Computed values

At the AM05 level, SrCaRh2Zn [Imm2] shows a near-Fermi-level density of states (DOS, window half-width ≈ 0.2 eV) of 0.587 states/eV per atom.